compound & symmetry & system & theory & remark & result \\
\hline
Lu$_{3}$CuO$_{6}$ & P$\bar{1}$ & absolute temperature 600 K & r2SCAN meta-GGA & - & intragranular κ$_{lat}$ along the a axis (grain size 100 nm) 2.8 W m⁻¹ K⁻¹; grain-interior phonon thermal conductivity parallel to b at 100 nm grain size 2.6 W m⁻¹ K⁻¹; lattice thermal conductivity along the c axis within a single 100 nm grain 2.4 W m⁻¹ K⁻¹ \\
KN$_{5}$ & Pnma & - & r2SCAN meta-GGA & - & square root of the per-axis mean-square displacement (MSD) of K at 0 K 0.067 Å; square root of the per-axis mean-square displacement (MSD) of N at 0 K 0.079 Å \\
SrAg$_{2}$SnSeS$_{3}$ & P1 & - & r²SCAN+rVV10 & - & square root of the per-axis mean-square displacement (MSD) of Ag at 298 K 0.164 Å; square root of the per-axis mean-square displacement (MSD) of Sr at 298 K 0.140 Å; square root of the per-axis mean-square displacement (MSD) of Sn at 298 K 0.112 Å; square root of the per-axis mean-square displacement (MSD) of Se at 298 K 0.125 Å; square root of the per-axis mean-square displacement (MSD) of S at 298 K 0.127 Å \\
NiTaO$_{4}$ & P2/c & - & r²SCAN+U & - & average phonon frequency of the Ni atoms 290 cm^-1; average phonon frequency of the Ta atoms 160 cm^-1; average phonon frequency of the O atoms 455 cm^-1 \\
Pd$_{5}$Al$_{3}$ & Pbam & - & r2SCAN meta-GGA & - & average phonon frequency of the Pd atoms 135 cm^-1; average phonon frequency of the Al atoms 255 cm^-1 \\
TaCl$_{4}$ & C2/m & - & r²SCAN and r²SCAN+rVV10 & - & optical dielectric constant 4.05; ε$_{ionic}$ 2.38; n 2.01; optical anisotropy Δn 0.478; reflectance in the transparent region below the gap 0.113; electronic part of the polarisability (α$_{el}$) 14.6 Å³ per formula unit \\
ZnInON & Pca21 & at 600 K & r2SCAN meta-GGA & - & intragranular κ$_{lat}$ along the a axis (grain size 100 nm) 6.6 W m⁻¹ K⁻¹; grain-interior phonon thermal conductivity parallel to b at 100 nm grain size 5.8 W m⁻¹ K⁻¹; lattice thermal conductivity along the c axis within a single 100 nm grain 7.7 W m⁻¹ K⁻¹ \\
SrZnSn & P6$_{3}$/mmc & - & r2SCAN meta-GGA & may be too low, without LO-TO splitting & highest lattice vibrational frequency 196 cm^-1 \\
CsNdS2 & R-3m & at 300 K & r²SCAN+rVV10 & - & cubic anharmonicity of the forces at classical thermal amplitudes as a percentage of the harmonic term 22; four-phonon percentage of the total scattering rate of heat-carrying phonons 11; percentage contribution of tunneling to thermal conductivity 2 \\
Ba$_{3}$Ta$_{2}$S$_{8}$ & P2/m & - & r²SCAN + spin-orbit coupling & The undoped crystal's own electrons and holes change the coefficient by 10 μV/K or more up to 10¹⁸ per cm³ at 900 K, and the second set's often at heavier doping and lower temperature too. Those values hang on the gap, and on giving electrons and holes the same relaxation time. r2SCAN usually makes a gap too narrow. HSE06 gives these bands a gap of 1.36 eV & undoped Seebeck coefficient at 600 K -307 μV K⁻¹; undoped Seebeck coefficient at 900 K -254 μV K⁻¹ \\
LiCaMgSiN$_{3}$ & C2/m & CB electrons & HSE06 + spin-orbit coupling & - & S (300 K, doping 1e+18 cm⁻³) -452 μV K⁻¹; S (300 K, doping 1e+19 cm⁻³) -270 μV K⁻¹; S (300 K, doping 1e+20 cm⁻³) -139 μV K⁻¹; S (300 K, doping 1e+21 cm⁻³) -47 μV K⁻¹ \\
hexagonal CaAl$_{2}$O$_{4}$ & - & - & r2SCAN meta-GGA & signs depend on the cell's orientation & ionic contribution to the Pockels coefficient r$_{33}$ -0.79 pm/V; ionic contribution to the Pockels coefficient r$_{51}$ -0.52 pm/V; ionic contribution to the Pockels coefficient r$_{41}$ -0.37 pm/V; ionic contribution to the Pockels coefficient r$_{13}$ -0.28 pm/V \\
Mg2CrN3 & Cmc21 & at 300 K & r2SCAN meta-GGA & - & 50% thermal conductivity accumulation frequency at 100 nm grain size 143 cm^-1; 90% thermal conductivity accumulation frequency at 100 nm grain size 277 cm^-1 \\
KAmSe$_{4}$ & P4/nbm & absolute temperature 300 K & r²SCAN+rVV10 & - & median heat-carrier MFP 18 nm; median v$_{g}$ of heat-carrying phonons 1.7 km s⁻¹; median τ of heat-carrying phonons 10 ps \\
SrLaAuS$_{3}$ & Cmcm & CB electrons & r²SCAN + spin-orbit coupling & - & S (600 K, doping 1e+18 cm⁻³) -473 μV K⁻¹; S (600 K, doping 1e+19 cm⁻³) -285 μV K⁻¹; S (600 K, doping 1e+20 cm⁻³) -152 μV K⁻¹; S (600 K, doping 1e+21 cm⁻³) -75 μV K⁻¹ \\
TiNb3O6 & R-3 & - & HSE06 + spin-orbit coupling & - & intrinsic σ/τ along the a axis at 900 K 0.0035 ×10¹⁸ per Ω m s; σ$_{c}$/τ (undoped, 900 K) 0.0012 ×10¹⁸ per Ω m s \\
SrYAgTe3 & Pnma & - & r²SCAN+rVV10 & - & average on-site harmonic force constant for silver 47 N/m; average on-site harmonic force constant for strontium 54 N/m; average on-site harmonic force constant for yttrium 101 N/m; average on-site harmonic force constant for tellurium 84 N/m \\
CuTe$_{2}$Br & P2$_{1}$/c & - & HSE06 + spin-orbit coupling & - & Seebeck coefficient at zero doping and 600 K with 1/τ(E) ∝ DOS(E) -830 μV K⁻¹; Seebeck coefficient at zero doping and 900 K with 1/τ(E) ∝ DOS(E) -557 μV K⁻¹ \\
Sm$_{4}$Ge$_{3}$S$_{12}$ & R3c & - & r2SCAN meta-GGA & - & gravimetric heat capacity at constant volume (298 K) 0.355 kJ/(kg K) \\
Gd$_{6}$BiO$_{12}$ & R$\bar{3}$ & - & r2SCAN meta-GGA & - & DOS(E$_{F}$) (with SOC) 0.35 per eV per atom \\
Y2ZnSe4 & Fd-3m & electrons & r²SCAN + spin-orbit coupling & The undoped crystal's own electrons and holes change the coefficient by 10 μV/K or more up to 10¹⁸ per cm³ at 600 K and up to 10¹⁹ at 900 K, and the second set's often at heavier doping and lower temperature too. Those values hang on the gap, and on giving electrons and holes the same relaxation time. r2SCAN usually makes a gap too narrow. HSE06 gives these bands a gap of 0.91 eV & S (600 K, doping 1e+18 cm⁻³) -373 μV K⁻¹; S (600 K, doping 1e+19 cm⁻³) -201 μV K⁻¹; S (600 K, doping 1e+20 cm⁻³) -70 μV K⁻¹ \\
BaCu$_{2}$SnS$_{4}$ & C2 & - & r2SCAN meta-GGA & - & C$_{11}$ 68.0 GPa; C$_{12}$ 41.7 GPa; C$_{13}$ 22.1 GPa; C$_{22}$ 94.6 GPa; C$_{23}$ 21.4 GPa; C$_{33}$ 45.5 GPa \\
HP-Bi$_{2}$O$_{3}$ & - & hole carriers & r²SCAN + spin-orbit coupling & - & S (300 K, doping 1e+18 cm⁻³) 626 μV K⁻¹; S (300 K, doping 1e+19 cm⁻³) 429 μV K⁻¹; S (300 K, doping 1e+20 cm⁻³) 242 μV K⁻¹; S (300 K, doping 1e+21 cm⁻³) 89 μV K⁻¹ \\
LaPdPb & P$\bar{6}$2m & - & PBEsol + spin-orbit coupling & - & plasma frequency ω$_{p}$ 2.2 eV; square root of the mean-square Fermi velocity 0.37 ×10⁶ m/s; electron–phonon coupling-weighted log-average phonon energy ħω_log 9.4 meV; α²F(ω)/ω-weighted RMS phonon energy 11 meV; electron-phonon coupling constant λ times mean square phonon energy 21 meV²; energy below which phonons contribute 50% of the EPC constant λ 9.4 meV \\